| Formula | Symmetry | observed | Method | Result |
|---|---|---|---|---|
| rock-salt strontium oxide | - | density = 5.1 g/cm³ (cubic, 298 K), cohesive energy = 5.193 eV per atom (atomization energy of the solid, per formula unit) | DFT (r2SCAN) | density 5.01 g/cm³; energy above competing phases -830 meV/atom; cohesive energy 5.29 eV/atom |
| Ir3RhCs12F28 | Immm | - | DFT (r2SCAN) | density 5.16 g/cm³; energy above competing phases -1 meV/atom; cohesive energy 3.88 eV/atom |
| n = 3 Ruddlesden-Popper Ti3Ca4O10 | - | - | DFT (r2SCAN) | density 3.88 g/cm³; energy above competing phases 7 meV/atom; cohesive energy 6.40 eV/atom |
| GaZrY | I4/mmm | - | DFT (PBEsol) | density 6.03 g/cm³; energy above competing phases 16 meV/atom; states at Fermi level 1.06 per eV per atom |
| Fe4ZrSi2 | Pnnm | Fe4ZrSi2 (P42/mnm): density = 6.63 g/cm³ | DFT (r2SCAN) | density 6.55 g/cm³; energy above competing phases 19 meV/atom; cohesive energy 5.22 eV/atom; states at Fermi level 0.53 per eV per atom |
| Ga3Sr3SbSi2O14 | P321 | - | DFT (r2SCAN) | density 4.79 g/cm³; energy above competing phases -40 meV/atom; cohesive energy 5.56 eV/atom |
| MgCa26F54 | Fm-3m | - | DFT (r2SCAN) | density 3.24 g/cm³; energy above competing phases 11 meV/atom; cohesive energy 5.48 eV/atom |
| K4SeBr2 | I41/amd | - | r2SCAN+rVV10 | density 2.58 g/cm³; cohesive energy 2.98 eV/atom |
| strontium cerate | R-3 | SrCeO3 (orthorhombic perovskite, Pnma): density = 5.81 g/cm³ (298 K, theoretical density from lattice parameters, X-ray diffraction) | DFT (r2SCAN) | density 5.45 g/cm³; energy above competing phases 51 meV/atom; cohesive energy 6.26 eV/atom |
| Y2TlTe | Cmcm | - | r2SCAN+rVV10 | density 7.46 g/cm³; energy above competing phases -6 meV/atom; cohesive energy 4.47 eV/atom; states at Fermi level 0.45 per eV per atom |
| CuAgGeTe3 | P21/m | - | r2SCAN+rVV10 | density 7.07 g/cm³; energy above competing phases 81 meV/atom; cohesive energy 3.15 eV/atom; states at Fermi level 0.38 per eV per atom |
| Bi2Sn2Se5 | P-3m1 | Bi2Sn2Se5 (orthorhombic): density = 6.7046 g/cm³ (calculated from X-ray cell) | r2SCAN+rVV10 | density 6.90 g/cm³; energy above competing phases 18 meV/atom; cohesive energy 3.28 eV/atom |